F4 Mg1 Pd1, (010) surface slab, approximately 13 Å in thickness, {110}-oriented with respect to the parent tetragonal axes by DFT (PBEsol) -> density of states within about 0.2 eV of the Fermi level 0.694 states/eV per atom
MgPd7As2Te2 [I4/mmm], neutral Te-on-Pd antisite (6-fold site), 24-atom cell by AM05 -> density of states within about 0.4 eV of the Fermi level 0.399 states/eV per atom
Fe2 Hf1 Si2 (010) [Pbcm, no. 57], 3.5 Å thick layer by PBEsol+SOC -> density of states within about 0.2 eV of the Fermi level 0.708 states/eV per atom, largest spin moment on one atom 1.412 μB, largest orbital moment on one atom, in size 0.055 μB
Ag1 Bi2 F1 O3 [P2_1/m, no. 11], Ag-site Mg, substitution level 1/4 by r2SCAN+rVV10 -> substitution energy -2.85 eV